Crystal  Space group  Case  Functional  DOS near EF (about ±0.2 eV) [states/eV per atom]  Strain-induced change in total energy [meV/atom]  Uniaxial stress (+ tensile, − compressive) [GPa]
Ca2NiN2  C2/m  +1% uniaxial strain along [010], other dimensions held  r2SCAN+rVV10  0.249  0.976  2.077